Computed values

adsorbate-free Pt(111), surface Pt atom (bonded to 9 Pt, and to C of the adsorbate; 0.1 Å above the adsorbate-free surface's top heavy atom; one of 2 alike) beside the adsorbed product of the step CoCp(CO)2 → Co(C5H5)(CO)* + CO*, θ = 0.94 nm⁻² by r2SCAN+rVV10 (remark: not fully relaxed in its magnetic state; the product may have lower forms) -> minimum bond distance r$_{min}$(Pt–Pt) 2.74 angstrom, largest bonded Pt–Pt distance 2.88 angstrom, distance from surface Pt to the bonded C atom of the adsorbate 1.97 angstrom